| crystal | case | theory | remark | result |
|---|---|---|---|---|
| 4H-silicon carbide | B_i, spin magnetic moments of 1 and 0 μB in charge states +2 and +1, respectively | DFT-r2SCAN | other motions may carry the capture; such barriers missed their lab check, and real ones can be far lower | Marcus electron-capture barrier, q = +2 0.42 eV |
| α-alumina | P_O, N↑ − N↓ equivalent to 1 μB at q = +2 and 0 μB at q = +1, higher-lying local minimum at q = +1 | HISS | one charge is never the lowest (negative U); such barriers missed their lab check, and real ones can be far lower | Marcus barrier for hole capture in charge state +1 0.51 eV |